HfTiSi in P4/nmm by HSE06 → calculated band-gap energy 0.00 eV